Calculated properties

trigonal Ga2PdY3Mg3 (space group P31m) by DFT (LDA) → electronic DOS in a window of about ±0.4 eV centered on the Fermi energy 0.753 states/eV per atom
HfZr2PtTe8 (space group P3m1), Sb substituting for Te (site 3 of 8), 1 in 32 by r²SCAN+D3(BJ)+SOC → electronic DOS in a window of about ±0.4 eV centered on the Fermi energy 0.243 states/eV per atom
tetragonal Pt5Zr3 (space group P4/mmm), zirconium-site hafnium (14-fold site), substituted fraction x = 1/12 by SOGGA → electronic DOS in a window of about ±0.4 eV centered on the Fermi energy 0.466 states/eV per atom
PtNi6AgAl8 (space group Cmmm), neutral Ni vacancy (site 2 of 3), 32-atom cell by AM05 → electronic DOS in a window of about ±0.4 eV centered on the Fermi energy 0.356 states/eV per atom
trigonal W8NbTa3 (space group P3m1) by DFT (PBEsol) → electronic DOS in a window of about ±0.4 eV centered on the Fermi energy 0.486 states/eV per atom
hexagonal Ga4Au6SrBa (space group P6/mmm) by TM (remark: doubtful) → electronic DOS in a window of about ±0.4 eV centered on the Fermi energy 0.472 states/eV per atom
rhombohedral Cu3Ni2Co2 (space group R-3m), nickel-site platinum, dopant: Pt, 12.5% by DFT (r2SCAN) → electronic DOS in a window of about ±0.4 eV centered on the Fermi energy 0.724 states/eV per atom, near-EF spin polarization -60.34 %, net spin magnetisation per cell 19.98 μB, largest single-site spin moment (m_max) 1.938 μB
trigonal CrMo7N8 (space group P3m1), molybdenum-site indium (site 3 of 3), substituted fraction x = 1/14 by r²SCAN+rVV10 → electronic DOS in a window of about ±0.4 eV centered on the Fermi energy 0.376 states/eV per atom, near-EF spin polarization -10.98 %, net spin magnetisation per cell 3.603 μB, largest single-site spin moment (m_max) 2.055 μB
tetragonal MgCa2Ba (space group P4/mmm) by r²SCAN+D3(BJ)-ATM+SOC → electronic DOS in a window of about ±0.4 eV centered on the Fermi energy 1.142 states/eV per atom
trigonal Ag3Au2La3 (space group P31m), gold-site lithium, substituted fraction x = 1/6 by DFT (r2SCAN) → electronic DOS in a window of about ±0.4 eV centered on the Fermi energy 0.768 states/eV per atom
orthorhombic Sn4NiSb5 (space group Fmmm) by r²SCAN+rVV10 → electronic DOS in a window of about ±0.4 eV centered on the Fermi energy 0.529 states/eV per atom
hexagonal Co3Si (space group P6_3/mmc), cobalt-site molybdenum, substituted fraction x = 1/18 by MS-B86bl → electronic DOS in a window of about ±0.4 eV centered on the Fermi energy 0.925 states/eV per atom
hexagonal Al3Cu2La (space group P6/mmm), copper-site silver, substituted fraction x = 1/18 by hybrid DFT (HSE06) → electronic DOS in a window of about ±0.4 eV centered on the Fermi energy 0.243 states/eV per atom
cubic RuO2 (space group Pa-3) by MS2 → electronic DOS in a window of about ±0.4 eV centered on the Fermi energy 0.470 states/eV per atom
tetragonal SnAl2Ag9 (space group P4/mmm) by DFT (LDA) → electronic DOS in a window of about ±0.4 eV centered on the Fermi energy 0.293 states/eV per atom
triclinic Cu9Ni3Y (space group P-1) by hybrid DFT (HSE06) → electronic DOS in a window of about ±0.4 eV centered on the Fermi energy 0.328 states/eV per atom